[transition-state theory on r²SCAN+rVV10] α-cristobalite SiO2(101) with 4.9 single silanols per nm², etch step (*O)2Si(OH)2 + H3PO4(g) → (*O)Si(OH)2(OPO(OH)2) + *OH (H3PO4 breaking the Si-O back bond; once the site has reacted with 1 H2O), 1.63 nm² cell (remark: this method missed its lab check on barriers; a higher saddle may lie on the way; the saddle may be that of another motion): log10 of the rate of passing over the activation barrier in s⁻¹ per available site, gas reactant at 1 Torr, 600 °C = -0.1, base-10 logarithm of the forward rate constant in s⁻¹ at 25 °C, with the adsorbed state as the initial state = -9.5, base-10 logarithm of the forward rate constant in s⁻¹ at 250 °C, with the adsorbed state as the initial state = -0.3, base-10 logarithm of the forward rate constant in s⁻¹ at 600 °C, with the adsorbed state as the initial state = 4.5
[r²SCAN+rVV10] polar orthorhombic (Pca21) ZrO2 with Ga on 3.12% of the cation sites, Sc on 3.12% of the cation sites and compensating vacancies on 1.56% of the O sites, stress-free, one quasi-random Zr30GaScO63 cell, single domain, axis 1 the long one and 3 along the polarization as counted from fluorite (remark: not checked against measurements): piezoelectric constant e33 = -1.39 C/m2, piezoelectric constant e31 = -1.37 C/m2, piezoelectric constant e32 = -1.76 C/m2, piezoelectric constant e15 = -0.20 C/m2, piezoelectric constant e24 = 0.76 C/m2